DFT results

Q: What does rMS-RPBEl give for TaSn [No. 198]?
A: The mean atomic volume is 19.7 A^3/atom.